First-principles data

r2SCAN meta-GGA gives S at the Σ17 (530)[001] symmetric tilt boundary in bcc Mo (site of lowest segregation energy, one solute atom per 0.87 nm²) a minimum S-Mo distance from the solute of 2.26 Å, an atoms-in-molecules (AIM) charge of the S solute atom of -1.32 e and a V_Voronoi of the S solute of 12.2 Å3.